Computed values

4H-SiC (P63mc), O on C's site next to interstitial O, 4H polytype, charge 0, C1 but nearly Cs symmetry by HSE06 at r2SCAN's lattice → average O–Si distance over 2 neighbors for the second of the defect's two O atoms 1.616 Å, average O–Si bond length over 2 bonds to one of the two O atoms in the defect 1.616 Å
diamond cubic Si (Fd-3m), Pt on Si's site next to interstitial O, charge -1, Cs symmetry by r2SCAN → O–Si separation averaged over 2 neighbours of the defect's oxygen atom (64-site supercell, single-k-point sampling) 1.625 Å, net μ_spin 1 μB
beta-silicon nitride (No. 176), oxygen-on-nitrogen substitution complexed with a nitrogen monovacancy (ON–VN), q = -1, point group Cs by HSE06 at r2SCAN's lattice → mean O–Si distance (defect O to 2 Si neighbours) 1.647 Å